Crystal  Symmetry  Theory  Elastic constant C33 [GPa]  Elastic constant C44 [GPa]  Poisson's ratio (Hill average)  Longitudinal speed of sound in a polycrystal [km/s]  Transverse speed of sound in a polycrystal [km/s]  Elastic Debye temperature [K]
Al4 Ni1 Rh3  P4/mmm, #123  HSE  354.7  124.1  0.270  6.774  3.801  538.9